Calculated properties

Formula & Symmetry & Theory & Computed smallest direct gap [eV] \\
\hline
PbSbAsO$_{6}$ & P312, trigonal & HSE & 3.646 \\